Calculated properties

Sc3LiIn3Si2 (P-62m), on the lattice of Sc3CuIn3Si2 by r²SCAN => phonon-induced electrical resistivity parallel to the basal plane at room temperature 34.27 μΩ cm, phonon-limited electrical resistivity ρ$_{c}$ at room temperature 40.42 μΩ cm, λ$_{ep}$ 0.347, average distance an electron travels between collisions at room temperature 6.427 nm
SrAlSi (I4$_{1}$md) by GGA-PBEsol => phonon-induced electrical resistivity parallel to the basal plane at room temperature 65.12 μΩ cm, phonon-limited electrical resistivity ρ$_{c}$ at room temperature 72.86 μΩ cm, λ$_{ep}$ 0.801, average distance an electron travels between collisions at room temperature 3.148 nm
ScCo$_{2}$Si$_{2}$ (I4/mmm) by GGA-PBEsol => phonon-induced electrical resistivity parallel to the basal plane at room temperature 22.70 μΩ cm, phonon-limited electrical resistivity ρ$_{c}$ at room temperature 10.60 μΩ cm, λ$_{ep}$ 0.230, average distance an electron travels between collisions at room temperature 9.090 nm
W$_{5}$NbAl$_{2}$ (P$\bar{4}$m2) by r²SCAN => phonon-induced electrical resistivity parallel to the basal plane at room temperature 25.50 μΩ cm, phonon-limited electrical resistivity ρ$_{c}$ at room temperature 24.84 μΩ cm, λ$_{ep}$ 0.281, average distance an electron travels between collisions at room temperature 8.160 nm
Sc$_{3}$NiGa$_{3}$Si$_{2}$ (P$\bar{6}$2m) by r²SCAN => phonon-induced electrical resistivity parallel to the basal plane at room temperature 27.64 μΩ cm, phonon-limited electrical resistivity ρ$_{c}$ at room temperature 46.61 μΩ cm, λ$_{ep}$ 0.332, average distance an electron travels between collisions at room temperature 7.122 nm
Cu$_{3}$Ge (P4/mmm), at the lattice parameters of Pd$_{3}$Ge by r²SCAN => phonon-induced electrical resistivity parallel to the basal plane at room temperature 18.88 μΩ cm, phonon-limited electrical resistivity ρ$_{c}$ at room temperature 19.47 μΩ cm, λ$_{ep}$ 0.926, average distance an electron travels between collisions at room temperature 4.366 nm
Au$_{5}$Cu (P4/mmm) by r²SCAN => phonon-induced electrical resistivity parallel to the basal plane at room temperature 3.179 μΩ cm, phonon-limited electrical resistivity ρ$_{c}$ at room temperature 3.480 μΩ cm, λ$_{ep}$ 0.222, average distance an electron travels between collisions at room temperature 27.64 nm
BaMg (P4/mmm) by r²SCAN => phonon-induced electrical resistivity parallel to the basal plane at room temperature 29.04 μΩ cm, phonon-limited electrical resistivity ρ$_{c}$ at room temperature 29.51 μΩ cm, λ$_{ep}$ 0.371, average distance an electron travels between collisions at room temperature 6.520 nm
Zr$_{2}$PdIrCu$_{2}$In$_{2}$ (P$\bar{4}$m2) by r²SCAN => phonon-induced electrical resistivity parallel to the basal plane at room temperature 63.78 μΩ cm, phonon-limited electrical resistivity ρ$_{c}$ at room temperature 63.19 μΩ cm, λ$_{ep}$ 0.661, average distance an electron travels between collisions at room temperature 2.781 nm
Sc$_{2}$S (P6$_{3}$mc) by GGA-PBEsol (remark: doubtful) => phonon-induced electrical resistivity parallel to the basal plane at room temperature 104.0 μΩ cm, phonon-limited electrical resistivity ρ$_{c}$ at room temperature 99.75 μΩ cm, λ$_{ep}$ 0.607, average distance an electron travels between collisions at room temperature 4.135 nm
MgScAuPt (P4mm) by r²SCAN => phonon-induced electrical resistivity parallel to the basal plane at room temperature 15.24 μΩ cm, phonon-limited electrical resistivity ρ$_{c}$ at room temperature 16.07 μΩ cm, λ$_{ep}$ 0.540, average distance an electron travels between collisions at room temperature 6.930 nm
NiAs-type TiAs (P6$_{3}$/mmc) by GGA-PBEsol => phonon-induced electrical resistivity parallel to the basal plane at room temperature 50.96 μΩ cm, phonon-limited electrical resistivity ρ$_{c}$ at room temperature 24.77 μΩ cm, λ$_{ep}$ 0.345, average distance an electron travels between collisions at room temperature 3.599 nm
NbZrCN (R3m) by r²SCAN => phonon-induced electrical resistivity parallel to the basal plane at room temperature 28.34 μΩ cm, phonon-limited electrical resistivity ρ$_{c}$ at room temperature 45.34 μΩ cm, λ$_{ep}$ 0.940, average distance an electron travels between collisions at room temperature 3.081 nm
Hf$_{3}$VCN$_{2}$ (I4mm) by r²SCAN => phonon-induced electrical resistivity parallel to the basal plane at room temperature 81.54 μΩ cm, phonon-limited electrical resistivity ρ$_{c}$ at room temperature 101.0 μΩ cm, λ$_{ep}$ 0.777, average distance an electron travels between collisions at room temperature 2.004 nm
MgZrRuRh (P4mm) by r²SCAN => phonon-induced electrical resistivity parallel to the basal plane at room temperature 8.581 μΩ cm, phonon-limited electrical resistivity ρ$_{c}$ at room temperature 7.271 μΩ cm, λ$_{ep}$ 0.175, average distance an electron travels between collisions at room temperature 17.08 nm
Au$_{2}$In$_{3}$Sn (P$\bar{4}$m2) by r²SCAN => phonon-induced electrical resistivity parallel to the basal plane at room temperature 12.52 μΩ cm, phonon-limited electrical resistivity ρ$_{c}$ at room temperature 13.71 μΩ cm, λ$_{ep}$ 0.438, average distance an electron travels between collisions at room temperature 11.76 nm
VMo$_{3}$N$_{4}$ (P$\bar{6}$m2) by r²SCAN => phonon-induced electrical resistivity parallel to the basal plane at room temperature 21.50 μΩ cm, phonon-limited electrical resistivity ρ$_{c}$ at room temperature 109.3 μΩ cm, λ$_{ep}$ 0.958, average distance an electron travels between collisions at room temperature 3.435 nm
ScZrRuRh (P4mm) by r²SCAN => phonon-induced electrical resistivity parallel to the basal plane at room temperature 10.43 μΩ cm, phonon-limited electrical resistivity ρ$_{c}$ at room temperature 16.28 μΩ cm, λ$_{ep}$ 0.149, average distance an electron travels between collisions at room temperature 23.99 nm
Pd$_{5}$SnSi (P4/mmm) by r²SCAN => phonon-induced electrical resistivity parallel to the basal plane at room temperature 13.74 μΩ cm, phonon-limited electrical resistivity ρ$_{c}$ at room temperature 11.20 μΩ cm, λ$_{ep}$ 0.133, average distance an electron travels between collisions at room temperature 23.97 nm
ZrHf2Ru3 (P4/mmm), on the lattice of ZrTi2Ru3 by r²SCAN => phonon-induced electrical resistivity parallel to the basal plane at room temperature 4.378 μΩ cm, phonon-limited electrical resistivity ρ$_{c}$ at room temperature 5.003 μΩ cm, λ$_{ep}$ 0.139, average distance an electron travels between collisions at room temperature 43.36 nm
Zr3N (P6322) by r²SCAN => phonon-induced electrical resistivity parallel to the basal plane at room temperature 64.38 μΩ cm, phonon-limited electrical resistivity ρ$_{c}$ at room temperature 43.68 μΩ cm, λ$_{ep}$ 0.228, average distance an electron travels between collisions at room temperature 7.163 nm
Mg$_{3}$Y$_{3}$PdSi$_{2}$ (P$\bar{6}$2m) by r²SCAN => phonon-induced electrical resistivity parallel to the basal plane at room temperature 88.92 μΩ cm, phonon-limited electrical resistivity ρ$_{c}$ at room temperature 21.58 μΩ cm, λ$_{ep}$ 0.237, average distance an electron travels between collisions at room temperature 8.901 nm
WCo (P4/mmm) by r²SCAN => phonon-induced electrical resistivity parallel to the basal plane at room temperature 6.755 μΩ cm, phonon-limited electrical resistivity ρ$_{c}$ at room temperature 7.493 μΩ cm, λ$_{ep}$ 0.264, average distance an electron travels between collisions at room temperature 12.59 nm
PdAuAgIn (P4$_{2}$/mmc) by r²SCAN => phonon-induced electrical resistivity parallel to the basal plane at room temperature 7.768 μΩ cm, phonon-limited electrical resistivity ρ$_{c}$ at room temperature 8.249 μΩ cm, λ$_{ep}$ 0.340, average distance an electron travels between collisions at room temperature 12.54 nm
Y$_{2}$NiMg (P4/mmm), at the lattice parameters of Y$_{2}$NiZn by r²SCAN => phonon-induced electrical resistivity parallel to the basal plane at room temperature 20.98 μΩ cm, λ$_{ep}$ 0.340, average distance an electron travels between collisions at room temperature 6.245 nm
SrAg$_{2}$Si$_{2}$ (I4/mmm), at the lattice parameters of SrAg$_{2}$Zn$_{2}$ by r²SCAN => phonon-induced electrical resistivity parallel to the basal plane at room temperature 22.11 μΩ cm, phonon-limited electrical resistivity ρ$_{c}$ at room temperature 11.38 μΩ cm, λ$_{ep}$ 0.435, average distance an electron travels between collisions at room temperature 8.960 nm
Ta$_{2}$NbMo$_{3}$ (R$\bar{3}$m), at the lattice parameters of Hf$_{2}$NbMo$_{3}$ by r²SCAN => phonon-induced electrical resistivity parallel to the basal plane at room temperature 30.14 μΩ cm, phonon-limited electrical resistivity ρ$_{c}$ at room temperature 35.82 μΩ cm, λ$_{ep}$ 0.518, average distance an electron travels between collisions at room temperature 4.464 nm
Sr$_{3}$CaMg$_{2}$ (P4/mmm), at the lattice parameters of Ba$_{3}$CaMg$_{2}$ by r²SCAN => phonon-induced electrical resistivity parallel to the basal plane at room temperature 23.89 μΩ cm, phonon-limited electrical resistivity ρ$_{c}$ at room temperature 24.18 μΩ cm, λ$_{ep}$ 0.286, average distance an electron travels between collisions at room temperature 8.277 nm
SrMg$_{2}$Zn$_{2}$ (I4/mmm) by r²SCAN => phonon-induced electrical resistivity parallel to the basal plane at room temperature 10.45 μΩ cm, phonon-limited electrical resistivity ρ$_{c}$ at room temperature 9.605 μΩ cm, λ$_{ep}$ 0.374, average distance an electron travels between collisions at room temperature 10.22 nm
CaZnSi (P63/mmc) by GGA-PBEsol (remark: doubtful) => phonon-induced electrical resistivity parallel to the basal plane at room temperature 56.98 μΩ cm, phonon-limited electrical resistivity ρ$_{c}$ at room temperature 112.0 μΩ cm, λ$_{ep}$ 0.194, average distance an electron travels between collisions at room temperature 14.53 nm
V6RuMo (P4/mmm) by r²SCAN => phonon-induced electrical resistivity parallel to the basal plane at room temperature 12.43 μΩ cm, phonon-limited electrical resistivity ρ$_{c}$ at room temperature 11.96 μΩ cm, λ$_{ep}$ 0.501, average distance an electron travels between collisions at room temperature 5.842 nm
Mo$_{2}$PtRh (P4/mmm) by r²SCAN (remark: doubtful) => phonon-induced electrical resistivity parallel to the basal plane at room temperature 14.49 μΩ cm, phonon-limited electrical resistivity ρ$_{c}$ at room temperature 19.98 μΩ cm, λ$_{ep}$ 0.649, average distance an electron travels between collisions at room temperature 6.826 nm